Formula, Symmetry, System, Theory, Density of states within about 0.2 eV of the Fermi energy [states/eV per atom]
ordered In0.75Ga0.25Bi, No. 121, -, r²SCAN, 0.053
Hf2GaSb3, P-4m2, at 1.5 GPa, TPSS, 0.368